Computed values

t-Hf0.5Zr0.5O2:Sr (P42/nmc) with 3.12% Sr on the cation sublattice and 1.56% charge-compensating V_O on the O sublattice (clamped to the polar phase's (111) plane at +2% biaxial strain, in its own lowest orientation, one quasi-random Zr16Hf15SrO63 cell) was studied in DFT-LDA (remark: the same calculation in r2SCAN+rVV10 missed its lab check; the tetragonal cell is distorted, and is tetragonal only on average), where its energy relative to the polar orthorhombic Pca2_1 film equals 11.4 meV per formula unit.